Crystal & Symmetry & Theory & Result \\
\hline
intermetallic Sc6Cu2Sn & Immm, orthorhombic & r²SCAN & nearest-neighbour Cu–Cu distance 2.37 Å; first-neighbor distance r(Sc–Cu) 2.57 Å; first-neighbor distance r(Sc–Sn) 2.93 Å \\
EuThF6 (europium thorium fluoride) & Cmme, orthorhombic & r²SCAN & first-neighbor distance r(Th–F) 2.25 Å; first-neighbor distance r(Eu–F) 2.45 Å \\
BaNpVO6 (barium neptunium vanadium oxide) & P312, trigonal & r2SCAN+U & first-neighbor distance r(V–O) 1.94 Å; first-neighbor distance r(Np–O) 2.06 Å; first-neighbor distance r(Ba–O) 2.70 Å \\
NaNpSeS & R3m, rhombohedral & r2SCAN+rVV10 & first-neighbor distance r(Np–S) 2.82 Å; first-neighbor distance r(Np–Se) 2.92 Å; first-neighbor distance r(Na–Se) 2.99 Å \\
KScGe2O6 & C2/c & r²SCAN & first-neighbor distance r(Ge–O) 1.73 Å; first-neighbor distance r(Sc–O) 2.05 Å; first-neighbor distance r(K–O) 2.68 Å \\
LaSCl & P21/c, monoclinic & r2SCAN+rVV10 & first-neighbor distance r(La–S) 2.85 Å; first-neighbor distance r(La–Cl) 2.94 Å \\
intermetallic Ag3ZnGaAl & P21/m, monoclinic & r²SCAN & first-neighbor distance r(Ag–Ga) 2.67 Å; first-neighbor distance r(Ag–Zn) 2.71 Å; first-neighbor distance r(Ga–Al) 2.76 Å \\
BaNiIn6 & P4/mmm & r²SCAN & first-neighbor distance r(Ni–In) 2.77 Å; nearest-neighbour In–In distance 2.81 Å; first-neighbor distance r(Ba–In) 3.62 Å \\
Pb2RuO5 & I4mm & r2SCAN+rVV10 & first-neighbor distance r(Ru–O) 1.69 Å; first-neighbor distance r(Pb–O) 2.37 Å \\
i-MAX Y2W4Al3C3 & - & r²SCAN & first-neighbor distance r(W–C) 2.08 Å; first-neighbor distance r(Y–C) 2.48 Å; nearest-neighbour Al–Al distance 2.75 Å \\
intermetallic Pd2InSn & Pmmn, orthorhombic & r²SCAN & first-neighbor distance r(Pd–Sn) 2.72 Å; first-neighbor distance r(Pd–In) 2.76 Å \\
Tl2NdTbSe4 (thallium neodymium terbium selenide) & P2/m, monoclinic & r2SCAN+rVV10 & first-neighbor distance r(Tb–Se) 2.88 Å; first-neighbor distance r(Nd–Se) 2.95 Å; first-neighbor distance r(Tl–Se) 3.27 Å \\
PdCrS2 (palladium chromium sulfide) & P63/mmc, hexagonal & r²SCAN & first-neighbor distance r(Pd–S) 2.28 Å; first-neighbor distance r(Cr–S) 2.33 Å \\
Rb3Cr2US6 (rubidium chromium uranium sulfide) & C2/m, monoclinic & r²SCAN & first-neighbor distance r(Cr–S) 2.53 Å; first-neighbor distance r(U–S) 2.73 Å; first-neighbor distance r(Rb–S) 3.19 Å \\
intermetallic VRh6Zn & P4/mmm, tetragonal & r²SCAN & nearest-neighbour Rh–Rh distance 2.64 Å; first-neighbor distance r(V–Rh) 2.64 Å; first-neighbor distance r(Rh–Zn) 2.67 Å \\
intermetallic SrLa2Pt2 & P4/mbm, tetragonal & r²SCAN & first-neighbor distance r(La–Pt) 3.16 Å; first-neighbor distance r(Sr–Pt) 3.18 Å \\